[r²SCAN] orthorhombic Tl5Th3 (space group Cmcm): energy of formation = -0.3 eV/atom
[Tersoff (force field)] SiO2 (space group P6322), +1.5% biaxial strain in the (11-20) plane, other dimensions held: energy relative to the unstrained cell = 4.621 meV/atom, mean in-plane stress, positive in tension = 2.961 GPa